When RbNaTe (P4/nmm) is calculated with r2SCAN meta-GGA, the ΔHf is -1.21 eV/atom.

When Na8P2Se (Immm) is calculated with r2SCAN meta-GGA, the theoretical density is 2.20 g/cc, the ΔE vs. competing phases is 35 meV per atom and the atomisation energy per atom is 2.28 eV/atom.

We ran HSE06 hybrid DFT on CsRbPa₂Se₆ (P2₁/m) and found that its computed band gap is 2.32 eV.

When PtIBr (Cm) is calculated with HSE06 hybrid DFT, the computed band gap is 1.57 eV.

We ran r2SCAN meta-GGA on Y₃GaO₆ (Cmc2₁) and found that its total magnetic moment per atom is 0.00 Bohr magnetons per atom.

We ran r2SCAN meta-GGA on RbPd₂Bi (R3̄m) and found that its theoretical density is 7.13 g/cc, its atomisation energy per atom is 3.08 eV/atom and its density of states at the Fermi level is 0.67 per eV per atom.

We ran DFT (PBE) on sulvanite Cu3NbSe4 (P-43m) and found that its average volume per atom is 23.4 Å³ per atom.

We ran r2SCAN+rVV10 on CsPaF₆ (Cmme) and found that its average volume per atom is 19.0 Å³ per atom.